First-principles data

crystal & system & method & remark & VBM of the upper half of the slab vs. vacuum [eV] & LUMO level of the upper half of the slab relative to vacuum [eV] \\
\hline
initially bare AlN(10-10), after replacing 4.3 N per nm² by 3 F each & in-plane supercell area: 0.93 nm2 & HSE06//r2SCAN+rVV10 & a rebuilt layer, which a real surface needn't reach & -8.12 & -3.06 \\
a rearranged form of amorphous HfO2 with F, after replacing 3.3 O per nm² by 2 F each & 1.20 nm² cell & r2SCAN+rVV10 & a rebuilt layer, which a real surface needn't reach; one patch of a glass that a learned potential made; the slab may be too thin & -8.93 & -3.75 \\
Cl/β-Si₃N₄(10-10) (6.0 adatoms per nm² on the initially bare surface) & in-plane supercell area: 1.32 nm2 & HSE06//r2SCAN+rVV10 & a rebuilt layer, which a real surface needn't reach & -7.05 & -2.78 \\
initially bare bixbyite In₂O₃(111) surface at an adsorbed HF coverage of 3.4 nm⁻² & in-plane supercell area: 1.78 nm2 & HSE06//r2SCAN+rVV10 & a rebuilt layer, which a real surface needn't reach & -7.61 & -4.76 \\
fluorinated wurtzite ZnO(0001), with 5.6 bridging F per nm², after replacing 3.7 O per nm² by 2 F each & 1.08 nm² cell & HSE06//r2SCAN+rVV10 & the polar slab has an unscreened field & -8.37 & -5.38 \\
GaN(0001) (initially 0.75 ML OH + 0.25 ML H₂O filling the Ga top sites) with 8.6 Cl atoms per nm² in place of OH & in-plane supercell area: 1.05 nm2 & r2SCAN+rVV10 & a rebuilt layer, which a real surface needn't reach; the polar slab has an unscreened field; the starting surface has a lower form & -7.24 & -4.13 \\